Calculated properties

formula & symmetry & case & theory & result \\
\hline
ordered Zr$_{0.5}$Ti$_{0.5}$Si$_2$ & Pmma, no. 51 & (1 0 0) slab, slab thickness = 7.2 Å & PBEsol & DOS within ~0.2 eV of E$_F$ 0.443 states/eV per atom \\
U$_2$PN$_2$ & P$\bar{3}$m1, no. 164 & (11$\bar{2}$0) slab, slab thickness = 7.5 Å & r2SCAN & DOS within ~0.2 eV of E$_F$ 0.569 states/eV per atom; electron spin polarization in an energy window around E$_F$ 97.76 %; maximum local spin moment 1.650 μ_B \\
TaNbInC & P-6m2 & (11-20) surface, 4.7 Å film & r2SCAN & DOS within ~0.2 eV of E$_F$ 0.447 states/eV per atom \\
BaMg2AuAg & I4mm & (100) surface, 8.9 Å film & HSE06 & DOS within ~0.2 eV of E$_F$ 0.495 states/eV per atom \\
Sn$_2$Pd$_3$Au$_2$ & C2/m, no. 12 & - & r2SCAN & DOS within ~0.2 eV of E$_F$ 0.300 states/eV per atom \\
Y2Pt6P & R-3m & (10-11) surface, 14.0 Å film & PBEsol & DOS within ~0.2 eV of E$_F$ 0.377 states/eV per atom \\
Al$_4$PdSi & I4$_1$/amd, no. 141 & (1 1 0) slab, slab thickness = 6.3 Å & LDA & DOS within ~0.2 eV of E$_F$ 0.368 states/eV per atom \\
Fe9PtPd2 & P-3m1 & (0001) surface, 6.4 Å film & r2SCAN & DOS within ~0.2 eV of E$_F$ 1.076 states/eV per atom; maximum local spin moment 3.068 μ_B \\